DFT results

(001)-oriented PtNb2Te6 surface in C2/m, no. 12; r2SCAN+rVV10; γ_surf: 0.26 J m⁻²
Gd3MgO in Pm-3m, (111) surface; DFT-r2SCAN; γ_surf: 0.90 J m⁻²
(010)-oriented TaSc2N3 surface in Pnma, no. 62; DFT-r2SCAN; γ_surf: 1.40 J m⁻²
(201)-oriented Ni4YSi surface in Cmmm, no. 65, non-spin-polarized; DFT-r2SCAN; γ_surf: 2.05 J m⁻²